Crystal	System	Theory	Remark	Result
Si (001) (2×1 phase, H-capped elsewhere)	band of the antisymmetric B-H stretch of BH2 bonded to two Si (one mode per cell) at the reacting site after the step BH3(g) → BH2* + H* (at neighbouring atoms of two dimers in one row (bare Si and bare Si)), cell covering 2.4 square nanometres	rev-vdW-DF2	not checked against measurements; the product may have lower forms	out-of-plane IR intensity per cell 6.6 km/mol
hydroxylated (101) face of α-cristobalite SiO2 with 4.9 OH nm⁻² present as single silanols	band of the O-H stretch of hydrogen-bonded OH bonded to Mo (one mode per cell) at the reacting site before the step O-MoCl3(OH)* + H2O → O-MoCl2(OH)2* + HCl (earlier: MoCl5 binds at O-H and loses Cl as HCl, then H2O replaces the grafted group's Cl with OH, releasing HCl), cell covering 1.6 square nanometres	GGA-PBEsol	not checked against measurements	out-of-plane IR intensity per cell 250 km/mol
(0001) surface of β-Si3N4 bearing 6.0 NH2 and 6.0 NH per square nanometer	band of the wag of NH2 bonded to Hf and Si (the 3rd highest in wavenumber of 3 such; one mode per cell) at the reacting site after the step N-H* + HfCl4 → N-HfCl3* + HCl, cell covering 1.5 square nanometres	GGA-PBEsol	not checked against measurements; the product may have lower forms; less sure, as it couples to atoms that were held; rough, from few k-points	integrated IR absorption intensity per cell, summed over both in-plane polarisations 110 km/mol
amorphous InGaZnO4 with 6.9 OH/nm²	band of the bend of OH bonded to Ga and In (one mode per cell) at the reacting site after the step O-H* + O-SiMe2(NMe2)* → (O)2SiMe2* + HNMe2 (earlier: SiMe2(NMe2)2 binds at O-H and loses NMe2 as HNMe2), cell covering 1.2 square nanometres	GGA-PBEsol	not checked against measurements; one small patch, and a learned potential made the glass; the product may have lower forms	out-of-plane IR intensity per cell 3.1 km/mol
hydroxylated m-HfO2(-111) (2.3 terminal OH and 2.3 μ-OH per nm²)	band of the Si-H stretch of SiH bonded to Hf and two O (one mode per cell) at the reacting site after the step O-H* + SiH3(NSi2H6) → O-SiH3* + disilazane, cell covering 1.3 square nanometres	GGA-PBEsol	not checked against measurements; the product may have lower forms	out-of-plane IR intensity per cell 45 km/mol